DFT results

At the rev-vdW-DF2//r²SCAN+rVV10 level, ZrCl4 adsorbed on a full inhibitor layer of butanethiol (bound by BuSH + OH* → C4H9S* + H2O; 3.3 per nm²), less one molecule per cell, on amorphous HfO2 with 6.7 OH per nm² (1.19 nm² cell) (remark: not checked against measurements; one patch of a glass that a learned potential made) shows a molecular adsorption energy (negative if bound) of -1.50 eV.

At the rev-vdW-DF2//r²SCAN+rVV10 level, tricarbonyl(trimethylenemethane)ruthenium adsorbed on a full inhibitor layer of diethyl sulfide (bound by Et2S → C2H5S* + C2H5*; 2.5 per nm²) on clean (0001) surface of ruthenium (1.57 nm² surface unit cell) (remark: not checked against measurements) shows a molecular adsorption energy (negative if bound) of -0.59 eV.

At the rev-vdW-DF2//r²SCAN+rVV10 level, bis(ethylcyclopentadienyl)ruthenium adsorbed on a full inhibitor layer of methanesulfonic acid (bound by MeSO3H → CH3SO3* + ½ H2; 5.6 per nm²) on bare TiN(100) surface (1.78 nm² surface unit cell) (remark: not checked against measurements) shows a molecular adsorption energy (negative if bound) of -0.59 eV.

At the optB88-vdW//r²SCAN+rVV10 level, tris(tert-butoxy)(hydroxy)silane adsorbed on clean (111) surface of copper (1.48 nm² surface unit cell) (remark: not checked against measurements) shows a molecular adsorption energy (negative if bound) of -1.22 eV.

At the rev-vdW-DF2//r²SCAN+rVV10 level, MoO2Cl2 adsorbed on a full inhibitor layer of benzoic acid (bound by PhCOOH + OH* → C7H5O2* + H2O; 3.4 per nm²) on amorphous SiO2 with 4.1 OH per nm² (1.45 nm² cell) (remark: not checked against measurements; one patch of a glass that a learned potential made; the slab has a lower form) shows a molecular adsorption energy (negative if bound) of -0.36 eV.

At the optB88-vdW//r²SCAN+rVV10 level, H2 adsorbed on a full inhibitor layer of N,N-dimethylaniline (bound by PhNMe2 → C8H10N* + ½ H2; 2.0 per nm²) on clean (110) surface of molybdenum (1.54 nm² surface unit cell) (remark: r2SCAN+rVV10 missed its lab check on layers' densities and losses) shows a molecular adsorption energy (negative if bound) of -0.09 eV.

At the optB88-vdW//r²SCAN+rVV10 level, MoCl5 adsorbed on a full inhibitor layer of pyridine (bound by pyridine → C5H4N* + ½ H2; 5.2 per nm²), less one molecule per cell, on bare cubic TaN(100), distorted (1.54 nm² cell) (remark: not checked against measurements; its electronic state is in doubt; the adsorbed precursor is ionized, so this holds only at about one per cell; the ideal slab's distortion is peculiar to this cell) shows a molecular adsorption energy (negative if bound) of -2.23 eV.

According to optB88-vdW//r²SCAN+rVV10, dichlorobis(cyclopentadienyl)hafnium adsorbed on clean (0001) surface of cobalt (0.84 nm² surface unit cell) (remark: not checked against measurements; crowded by its periodic images; the adsorbed molecule has a nearly broken bond) has a molecular adsorption energy (negative if bound) of -1.59 eV.

At the optB88-vdW//r²SCAN+rVV10 level, H2 adsorbed on Cu2O(100) with 5.6 bridging OH per nm² (a model of copper's native oxide), carrying the product of O-H* + Mo(MeCp)(CO)2(NO) → O-Mo(CO)2(NO)* + MeCpH (1.43 nm² surface unit cell) (remark: not checked against measurements) shows a molecular adsorption energy (negative if bound) of -0.10 eV.

According to rev-vdW-DF2//r²SCAN+rVV10, tetrakis(dimethylamido)hafnium adsorbed on bare NiSi(010), in the setting Pnma, whose b is the shortest axis (1.13 nm² cell) (remark: not checked against measurements; crowded by its periodic images; the slab has a lower form) has a molecular adsorption energy (negative if bound) of -3.04 eV.

At the r²SCAN+rVV10 level, HfCl4 adsorbed on a full inhibitor layer of butylphosphonic acid (bound by BuPO3H2 → PC4H10O3* + ½ H2; 4.8 per nm²), less one molecule per cell, on bare Pt(111) (1.67 nm² cell) (remark: not checked against measurements; includes a rearrangement of the surface; the reference layer relaxed to a lower form) shows a molecular adsorption energy (negative if bound) of -2.55 eV.

At the r²SCAN+rVV10 level, (tert-butyl)phosphine adsorbed on Ge(100)-(2×1):H with one H per dimer atom (1.28 nm² surface unit cell) (remark: not checked against measurements) shows a molecular adsorption energy (negative if bound) of -0.34 eV.